{"compound": "orthorhombic InTiZnGa", "space_group": "#47", "method": "r2SCAN+D3(BJ)-ATM", "volume per atom [Å^3/atom]": 16.5}
{"compound": "Co2InGe2", "space_group": "C2/m", "method": "PET-OMat-S (machine-learned potential)", "volume per atom [Å^3/atom]": 15.6}
{"compound": "cubic Ba₂TaSnO₆", "space_group": "#225", "method": "DFT-PBEsol", "volume per atom [Å^3/atom]": 14.8}
{"compound": "Ti2CSb", "space_group": "R-3m", "method": "DFT (LDA)", "volume per atom [Å^3/atom]": 14.5}
{"compound": "orthorhombic Ti₂TaMo₃", "space_group": "#65", "system": "+2% strain applied along the [100] axis", "method": "PET-OMAD-S (machine-learned potential)", "volume per atom [Å^3/atom]": 15.7}
{"compound": "monoclinic Ca₂La₄CoNi₃", "space_group": "#8", "system": "(001) biaxial strain, ε = +2%", "method": "HSE12s", "volume per atom [Å^3/atom]": 27.3}
{"compound": "cubic TiPd₇", "space_group": "#225", "method": "DFT (r2SCAN)", "volume per atom [Å^3/atom]": 14.9}
{"compound": "L10 PtPd", "space_group": "P4/mmm", "method": "rev-vdW-DF2", "volume per atom [Å^3/atom]": 15.2}